First-principles data

crystal	space group	case	theory	largest persistent d-electron local moment in the paramagnet [Bohr magnetons]	max. instantaneous d moment [Bohr magnetons]
Ti2IrCo	R-3m	Au substituting for Co, 1 in 8	PBEsol+DMFT	0.929	1.606